{"formula": "C14 HfFe2", "sg": "P63/mmc", "xc": "r²SCAN", "energy of formation [eV per atom]": -0.2}
{"formula": "TaAs2", "sg": "C2/m", "lab value": "density 10.34 g/cm³ (NbAs2 type, X-ray density, X-ray diffraction)", "xc": "r²SCAN", "density [g/cm³]": 10.14, "energy above competing phases [meV/atom]": -113, "cohesive energy [eV/atom]": 5.10, "states at Fermi level [per eV per atom]": 0.07}